Simulation summary

Formula  Case  Functional  Remark  Result
Ge(110) surface with each topmost Ge atom bonded to one H atom  etch step (*Ge)(*GeH)2Ge• + CH3F(g) → (*Ge)(*GeH)2GeF + CH3(g) (the dangling bond taking F from CH3F), periodic slab with a lateral area of 1.36 nm²  transition-state theory on HSE06-D3(BJ)//r²SCAN+rVV10 with a CCSD(T) cluster correction  this method missed its lab check on barriers; semilocal DFT tends to lower or remove radicals' barriers  log₁₀[r(1 Torr, 25 °C)/s⁻¹] for reaction from the gas phase (r per free site) -16.1; log₁₀[r(1 Torr, 250 °C)/s⁻¹] for reaction from the gas phase (r per free site) -7.5; log₁₀[r(1 Torr, 600 °C)/s⁻¹] for reaction from the gas phase (r per free site) -2.7; log10(k/s⁻¹) for barrier crossing from the adsorbed state at 25 °C -9.2; log10(k/s⁻¹) for barrier crossing from the adsorbed state at 250 °C 0.1
adsorbate-free GaAs(111)A in its (2×2) phase  reaction H2S(g) → SH* + H* (dissociative adsorption; SH goes to the Ga atom and H to the As atom) at two bonded surface atoms (bare Ga and bare As), 1.66 nm² slab cell  transition-state theory on r²SCAN+rVV10  this method missed its lab check on barriers  log10 of the gas-surface reaction rate in s⁻¹ per free site at a reactant gas pressure of 1 Torr and 400 °C 0.8; log10 of the gas-surface reaction rate in s⁻¹ per free site at a reactant gas pressure of 1 Torr and 550 °C 1.1; log10 of the gas-surface reaction rate in s⁻¹ per free site at a reactant gas pressure of 1 Torr and 700 °C 1.4; log10(k/s⁻¹) from the adsorbed state at 400 °C 7.5; log10(k/s⁻¹) from the adsorbed state at 550 °C 8.3; log10(k/s⁻¹) from the adsorbed state at 700 °C 8.9
α-Al2O3(0001) slab with a fluorinated surface holding 10.2 F per nm²  ligand transfer F* + Zn(CH3)2 → CH3* + ZnF(CH3), which hands CH3 to a top Al atom (originally bonded to 2 O and 2 F), lateral cell area of 1.37 nm²  transition-state theory on rev-vdW-DF2//r²SCAN+rVV10  r2SCAN+rVV10 missed its lab check on barriers; the products lie above the transition state; the starting site has a lower form  log10 of the rate of passing over the activation barrier in s⁻¹ per available site, gas reactant at 1 Torr, 150 °C 3.9; log10 of the rate of passing over the activation barrier in s⁻¹ per available site, gas reactant at 1 Torr, 250 °C 3.3; log10 of the rate of passing over the activation barrier in s⁻¹ per available site, gas reactant at 1 Torr, 350 °C 3.0; log10(k/s⁻¹) from the adsorbed state at 150 °C 10.6; log10(k/s⁻¹) from the adsorbed state at 250 °C 10.9; log10(k/s⁻¹) from the adsorbed state at 350 °C 11.0
(101) surface of α-cristobalite SiO2 with 4.9 Q³ silanols per nm²  reaction O-SiHMe2* + H2O → O-SiMe2(OH)* + H2 (co-reactant's ligand exchange; following O-H* + SiH2Me2 → O-SiHMe2* + H2; the grafted Si is bonded to one O of the surface), periodic cell with a 1.63 nm² cross section  transition-state theory on rev-vdW-DF2//r²SCAN+rVV10  r2SCAN+rVV10 missed its lab check on barriers  log10 of the pseudo-first-order rate constant (s⁻¹) for reaction of a free site with the gas at 1 Torr and 100 °C -9.9; log10 of the pseudo-first-order rate constant (s⁻¹) for reaction of a free site with the gas at 1 Torr and 200 °C -7.8; log10 of the pseudo-first-order rate constant (s⁻¹) for reaction of a free site with the gas at 1 Torr and 300 °C -6.5; log10 of the pseudo-first-order rate constant (s⁻¹) for reaction of a free site with the gas at 1 Torr and 400 °C -5.5; log10(k/s⁻¹) from the adsorbed state at 100 °C -7.7; log10(k/s⁻¹) from the adsorbed state at 200 °C -4.0
clean (110)-oriented InSb surface  reaction SiH4(g) → SiH3* + H* (dissociative adsorption; SiH3 goes to the Sb atom and H to the In atom) at two bonded surface atoms (bare In and bare Sb), 1.80 nm² slab cell  transition-state theory on RPBE//r²SCAN+rVV10  r2SCAN+rVV10 missed its lab check on barriers  log10 of the gas-surface reaction rate in s⁻¹ per free site at a reactant gas pressure of 1 Torr and 300 °C -10.9; log10 of the gas-surface reaction rate in s⁻¹ per free site at a reactant gas pressure of 1 Torr and 400 °C -8.8; log10 of the gas-surface reaction rate in s⁻¹ per free site at a reactant gas pressure of 1 Torr and 500 °C -7.3
(0001) face of β-Si3N4 bearing 6.0 NH2 and 6.0 NH per 100 Å²  reaction N-SiH2Cl* + N → N-SiHCl* + NH (hydrogen abstraction by a radical; following N-H* + SiH2Cl2 → N-SiH2Cl* + HCl; the grafted Si is bonded to one NH of the surface), periodic cell with a 1.50 nm² cross section  transition-state theory on r²SCAN+rVV10  not checked against measurements  log10 of the pseudo-first-order rate constant (s⁻¹) for reaction of a free site with the gas at 1 Torr and 100 °C 1.7; log10 of the pseudo-first-order rate constant (s⁻¹) for reaction of a free site with the gas at 1 Torr and 200 °C 2.4; log10 of the pseudo-first-order rate constant (s⁻¹) for reaction of a free site with the gas at 1 Torr and 300 °C 2.8; log10 of the pseudo-first-order rate constant (s⁻¹) for reaction of a free site with the gas at 1 Torr and 400 °C 3.1; log10(k/s⁻¹) from the adsorbed state at 100 °C 8.1
ZnO(10-10) (wurtzite, P6_3mc, clean surface)  etch step *ZnF + HF(g) → *ZnF-F + H (on 1 O), where F is shared with Zn (HF splitting its H-F bond; once the site has reacted with 1 HF), periodic slab with a lateral area of 1.34 nm²  transition-state theory on HSE06-D3(BJ)//r²SCAN+rVV10  not checked against measurements; a barrierless path may exist; a higher saddle may lie on the way; a lower path may exist  log₁₀[r(1 Torr, 600 °C)/s⁻¹] for reaction from the gas phase (r per free site) 4.9; log10(k/s⁻¹) for barrier crossing from the adsorbed state at 25 °C 2.2; log10(k/s⁻¹) for barrier crossing from the adsorbed state at 250 °C 6.8; log10(k/s⁻¹) for barrier crossing from the adsorbed state at 600 °C 9.2
otherwise H-covered diamond(001)-2×1  reaction H(g) + Cl* → HCl(g) (abstraction by a radical) at a surface C atom, a neighbouring C bears H, 1.01 nm² cell  transition-state theory on ωB97M-V//r²SCAN+rVV10  r2SCAN+rVV10 missed its lab check on barriers  log10 of the gas-surface reaction rate in s⁻¹ per free site at a reactant gas pressure of 1 Torr and 700 °C 4.1; log10 of the gas-surface reaction rate in s⁻¹ per free site at a reactant gas pressure of 1 Torr and 900 °C 4.4; log10 of the gas-surface reaction rate in s⁻¹ per free site at a reactant gas pressure of 1 Torr and 1100 °C 4.6